DFT results

[DFT (r2SCAN)] Σ3 (112)[1-10] symmetric tilt CSL boundary in CsCl-type NiAl with Al substituted by Si, solute swapped for an Al atom 1.3 Å from the plane of the boundary, one per 0.80 nm² of boundary area (remark: not checked against measurements): segregation energy from substitutional solution in the NiAl bulk (negative when the solute is bound) = -0.09 eV